- CsK3Cl4 [Pm-3m]: PBE+D3 calculated largest E$_g$ near the Fermi energy 4.613 eV, calculated energy gap between occupied and unoccupied states 4.613 eV
- Zn$_4$ZrP$_2$As$_2$ [P4/mmm, No. 123], neutral P on the Zn site, calculated in a cell of 36 atoms: PBE electronic DOS in a window of about ±0.4 eV centered on the Fermi energy 0.213 states/eV per atom
- Sc$_2$O$_3$ [R3m, No. 160], (11$\bar{2}$0) facet, 10.2-Å-thick slab: rigid-ion Morse (force field) surface energy γ 1.26 J m⁻²
- Be$_2$YN$_2$Br [P$\bar{6}$m2, No. 187], Te on the Br site, 1 in every 4 substituted: PBE substitutional energy 0.91 eV